DFT results

| Formula | Space group | Case | Method | Volume [Å³/atom] |
|---|---|---|---|---|
| AlGaInN3 | Cm, no. 8 | ordered Cm structure with 57% unlike-atom pairs | DFT (PBE) | 12.7 |